Computed values

compound; space group; system; functional; cleavage energy [J/m²]
rhombohedral GeSb₂Se₂Te₂; #160; free-standing 2D crystal, 2L; rVV10; 0.57
BiSbTe2Se; R3m; sheet, 2 layers; PET-MAD-S 1.6+D3(BJ) (machine-learned potential); 0.40